Compound & Symmetry & System & Functional & Calculated minimum direct band gap [eV] & experimental value \\
\hline
ordered Ga0.5Al0.5P0.25As0.75 & R3m, no. 160 & - & GGA-PBE & 0.983 & - \\
ilmenite-type LiAsO3 & - & +0.8% (0001) biaxial strain & r²SCAN & 4.292 & - \\
As1 Bi1 Se1 Te2 & R3m, no. 160 & same cell size and shape as BiSbSeTe2 & HSE & 0.301 & - \\
ordered Ba0.5Sr0.5HfO3 & P4/mmm, no. 123 & - & RPBE & 3.987 & - \\
O4 Sc1 Ta1 & P-4m2, no. 115 & - & PBEsol0 & 5.041 & - \\
Mg3 P2 & P-3m1, no. 164 & +0.5% (0001) biaxial strain & GW (G0W0 from LDA) & 2.405 & unstrained Mg3 P2 (Ia-3): band gap 1.6 eV (approximate value) \\
Al1 Bi1 Se3 & R3c, no. 161 & - & r²SCAN & 1.495 & - \\
ordered Hf0.5Zr0.5SnS4 & Pm, no. 6 & +2% (001) biaxial strain & LDA & 0.992 & - \\